formula	space group	method	theoretical energy band gap [eV]
Fe2O(BO3)	#62	r2SCAN	0.00
RbLu2ScO5	#187	r2SCAN+rVV10	3.28
LaPaO4	#123	r2SCAN	2.66
InAl2P3	#169	HSE06	2.57
Sr2CmTaO6	Pc	HSE06	5.57
BaSrSiO4	#156	HSE06	5.92
LiZn2AlS4	Pmn21	PBE	2.88
Ni6AlSe2	#119	PBE	0.00